Simulation summary

When 2H-WSe2 (space group P63/mmc) with Re replacing 4.17% of the W atoms (6.7×10²⁰ cm⁻³) (bulk layered crystal, periodic array of neutral dopants, at the undoped r2SCAN+rVV10 lattice, site symmetry mm2, no spin-orbit coupling) is calculated with TASK on r2SCAN+rVV10 geometries (remark: not checked against measurements; another form is close in energy, and other methods may prefer it), the shift on doping of the fourth-lowest level into which the conduction band edge splits (minority spin) is 0.118 eV and the spectral weight of the fourth-lowest level into which the conduction band edge splits (minority spin) is 19 %.

When 2H-WS2 (P63/mmc) with N on 2.08% of the S sites (7.7×10²⁰ cm⁻³) (bulk layered crystal, periodic array of neutral dopants, at the undoped r2SCAN+rVV10 lattice, no spin-orbit coupling) is calculated with HSE06 on r2SCAN+rVV10 geometries (remark: not checked against measurements; its carriers are neither clearly free nor bound), the shift on doping of the fourth-lowest level into which the conduction band edge splits is 0.229 eV and the spectral weight of the fourth-lowest level into which the conduction band edge splits is 10 %.

We ran LAK on r2SCAN geometries on 4H-SiC (P63mc) with In on 6.25% of the C sites (3.0×10²¹ cm⁻³) (periodic array of neutral dopants, site beside 4 Si (hexagonal), at the undoped r2SCAN lattice, site symmetry 3m, no spin-orbit coupling) (remark: not checked against measurements; another form is close in energy, and other methods may prefer it; the conduction band edge is ill-defined) and found that its shift on doping of the fourth-lowest level into which the conduction band edge splits (majority spin) is 0.379 eV, its spectral weight of the fourth-lowest level into which the conduction band edge splits (majority spin) is 13 %, its shift on doping of the fifth-lowest level into which the conduction band edge splits (majority spin) is 0.817 eV and its spectral weight of the fifth-lowest level into which the conduction band edge splits (majority spin) is 10 %.

We ran LAK on r2SCAN+rVV10 geometries on 2H-WS2 (space group P63/mmc) with Br replacing 1.56% of the S atoms (5.7×10²⁰ cm⁻³) (bulk layered material, ordered neutral dopants, lattice constants fixed at pristine r2SCAN+rVV10 values, SOC neglected) (remark: not checked against measurements; its carriers are neither clearly free nor bound; the conduction band edge is ill-defined) and found that its shift on doping of the fourth-lowest level into which the conduction band edge splits (majority spin) is 0.123 eV and its spectral weight of the fourth-lowest level into which the conduction band edge splits (majority spin) is 11 %.

When bromine-doped 2H-MoS2 (P63/mmc) at a doping concentration of 2.3×10²¹ cm⁻³ (6.25% of S sites) (bulk layered material, ordered neutral dopants, lattice constants fixed at pristine r2SCAN+rVV10 values, SOC neglected) is calculated with r2SCAN on r2SCAN+rVV10 geometries (remark: not checked against measurements; its carriers are neither clearly free nor bound), the shift on doping of the fourth-lowest level into which the conduction band edge splits is 0.151 eV and the spectral weight of the fourth-lowest level into which the conduction band edge splits is 8 %.